Calculated properties

crystal & symmetry & method & remark & magnetic moment per atom [μB per atom] \\
\hline
TlNbO$_4$ & C2/c, #15 & DFT (r2SCAN) & - & 0.00 \\
K5Sc3Mo2S10 & C2/m & r2SCAN+rVV10 & - & 0.00 \\
Nd$_2$RuAl$_3$ & R-3m, #166 & DFT (PBE) & 4f moments left out & 0.00 \\
LiSc$_2$SbTe$_2$ & P-3m1, #164 & DFT (r2SCAN) & - & 0.00 \\
ScReC2 & R3m & DFT (r2SCAN) & - & 0.00 \\
Gd$_3$O$_2$NH$_2$ & R3m, #160 & DFT (PBE) & - & 0.00 \\
LaSbTe & Pnma & DFT (PBE) & - & 0.00 \\
V$_{20}$B$_6$C$_3$ & Amm2, #38 & DFT (r2SCAN) & - & 0.00 \\
KGd4N4F & I4/m & DFT (r2SCAN) & - & 2.80 \\
NaGa$_2$Bi$_2$ & P6$_3$/mmc, #194 & DFT (r2SCAN) & - & 0.00 \\
Li$_2$AgB$_2$ & P-6m2, #187 & DFT (r2SCAN) & - & 0.00 \\
Li5GaSe4 & Pm & HSEsol & - & 0.00 \\